Simulation summary

r2SCAN + Boltzmann transport with a constant mean free path gives LuAl (space group Pbcm) (r2SCAN structure, axes c < a < b) (remark: not checked against measurements) a transverse orbital magnetoresistance ratio averaged over three axes for field times mean free path of 100 T nm of 4.5 %, a transverse orbital magnetoresistance ratio averaged over three axes for field times mean free path of 1000 T nm of 97 %, a longitudinal orbital MR (three-axis average, field × mean free path = 100 T nm) of 1.8 % and a longitudinal orbital MR (three-axis average, field × mean free path = 1000 T nm) of 20 %.
PBEsol + Boltzmann transport with a constant mean free path predicts that anti-CdI2-type dititanium oxide (space group P-3m1, #164) (cell and coordinates from the r²SCAN meta-GGA) (remark: not checked against measurements) has a transverse orbital magnetoresistance ratio averaged over three axes for field times mean free path of 100 T nm of 0.74 %, a transverse orbital magnetoresistance ratio averaged over three axes for field times mean free path of 1000 T nm of 23 %, a longitudinal orbital MR (three-axis average, field × mean free path = 100 T nm) of 0.46 % and a longitudinal orbital MR (three-axis average, field × mean free path = 1000 T nm) of 12 %.
PBEsol + Boltzmann transport with a constant mean free path gives La7Os4C9 (space group C2/m, #12) (r2SCAN-optimized geometry with lattice parameters b < c < a) (remark: not checked against measurements) a transverse orbital magnetoresistance ratio averaged over three axes for field times mean free path of 100 T nm of 2.5 %, a transverse orbital magnetoresistance ratio averaged over three axes for field times mean free path of 1000 T nm of 64 %, a longitudinal orbital MR (three-axis average, field × mean free path = 100 T nm) of 1.2 % and a longitudinal orbital MR (three-axis average, field × mean free path = 1000 T nm) of 34 %.
PBEsol + Boltzmann transport with a constant mean free path predicts that CaZn2Ge2 (space group I4/mmm, #139) (cell and coordinates from the r²SCAN meta-GGA) (remark: not checked against measurements) has a transverse orbital magnetoresistance ratio averaged over three axes for field times mean free path of 100 T nm of 2.9 %, a transverse orbital magnetoresistance ratio averaged over three axes for field times mean free path of 1000 T nm of 68 %, a longitudinal orbital MR (three-axis average, field × mean free path = 100 T nm) of 1.4 % and a longitudinal orbital MR (three-axis average, field × mean free path = 1000 T nm) of 19 %.
HSE06 + Boltzmann transport with a constant mean free path gives LuOs2Si2 (space group I4/mmm, #139) (cell and coordinates from the r²SCAN meta-GGA) (remark: not checked against measurements) a transverse orbital magnetoresistance ratio averaged over three axes for field times mean free path of 100 T nm of 0.73 %, a transverse orbital magnetoresistance ratio averaged over three axes for field times mean free path of 1000 T nm of 20 %, a longitudinal orbital MR (three-axis average, field × mean free path = 100 T nm) of 0.28 % and a longitudinal orbital MR (three-axis average, field × mean free path = 1000 T nm) of 8.5 %.
r2SCAN + spin-orbit coupling + Boltzmann transport with a constant mean free path gives half-Heusler MgCuSn (cell and coordinates from the r²SCAN meta-GGA) (remark: not checked against measurements) a transverse orbital magnetoresistance ratio averaged over three axes for field times mean free path of 100 T nm of 0.62 %, a transverse orbital magnetoresistance ratio averaged over three axes for field times mean free path of 1000 T nm of 21 %, a longitudinal orbital MR (three-axis average, field × mean free path = 100 T nm) of 0.61 % and a longitudinal orbital MR (three-axis average, field × mean free path = 1000 T nm) of 17 %.
r2SCAN + Boltzmann transport with a constant mean free path predicts that rutile platinum(IV) oxide (cell and coordinates from the r²SCAN meta-GGA) (remark: not checked against measurements; it has a gap, or nearly one, in some functional, so may be no metal; the lattice has imaginary phonons at 295 K in one or more functionals) has a transverse orbital magnetoresistance ratio averaged over three axes for field times mean free path of 100 T nm of 1.0 %, a transverse orbital magnetoresistance ratio averaged over three axes for field times mean free path of 1000 T nm of 41 %, a longitudinal orbital MR (three-axis average, field × mean free path = 100 T nm) of 0.48 % and a longitudinal orbital MR (three-axis average, field × mean free path = 1000 T nm) of 16 %.
HSE06 + Boltzmann transport with a constant mean free path predicts that LaRuGe (space group P4/nmm) (r2SCAN structure) (remark: not checked against measurements) has a transverse orbital magnetoresistance ratio averaged over three axes for field times mean free path of 100 T nm of 1.0 %, a transverse orbital magnetoresistance ratio averaged over three axes for field times mean free path of 1000 T nm of 27 %, a longitudinal orbital MR (three-axis average, field × mean free path = 100 T nm) of 0.82 % and a longitudinal orbital MR (three-axis average, field × mean free path = 1000 T nm) of 15 %.
HSE06 + Boltzmann transport with a constant mean free path predicts that HfBi2 (space group Pnnm, #58) (crystal structure from r2SCAN, cell edges c, a, b in order of increasing length) (remark: not checked against measurements; without dispersion, so weakly bound layers or chains may lie too far apart) has a transverse orbital magnetoresistance ratio averaged over three axes for field times mean free path of 100 T nm of 5.6 %, a transverse orbital magnetoresistance ratio averaged over three axes for field times mean free path of 1000 T nm of 130 %, a longitudinal orbital MR (three-axis average, field × mean free path = 100 T nm) of 1.6 % and a longitudinal orbital MR (three-axis average, field × mean free path = 1000 T nm) of 13 %.
PBEsol + Boltzmann transport with a constant mean free path predicts that YMg4Cu (space group Cmmm, #65) (crystal structure from r2SCAN, cell edges c, a, b in order of increasing length) (remark: not checked against measurements) has a transverse orbital magnetoresistance ratio averaged over three axes for field times mean free path of 100 T nm of 8.7 %, a transverse orbital magnetoresistance ratio averaged over three axes for field times mean free path of 1000 T nm of 120 %, a longitudinal orbital MR (three-axis average, field × mean free path = 100 T nm) of 4.3 % and a longitudinal orbital MR (three-axis average, field × mean free path = 1000 T nm) of 38 %.
LAK + Boltzmann transport with a constant mean free path gives LuNiPb (space group P-62m, #189) (cell and coordinates from the r²SCAN meta-GGA) (remark: not checked against measurements) a transverse orbital magnetoresistance ratio averaged over three axes for field times mean free path of 100 T nm of 1.3 %, a transverse orbital magnetoresistance ratio averaged over three axes for field times mean free path of 1000 T nm of 40 %, a longitudinal orbital MR (three-axis average, field × mean free path = 100 T nm) of 0.60 % and a longitudinal orbital MR (three-axis average, field × mean free path = 1000 T nm) of 15 %.
r2SCAN + Boltzmann transport with a constant mean free path gives LiRuGa2 (space group Fm-3m, #225) (cell and coordinates from the r²SCAN meta-GGA) (remark: not checked against measurements) a transverse orbital magnetoresistance ratio averaged over three axes for field times mean free path of 100 T nm of 0.41 %, a transverse orbital magnetoresistance ratio averaged over three axes for field times mean free path of 1000 T nm of 16 %, a longitudinal orbital MR (three-axis average, field × mean free path = 100 T nm) of 0.21 % and a longitudinal orbital MR (three-axis average, field × mean free path = 1000 T nm) of 7.5 %.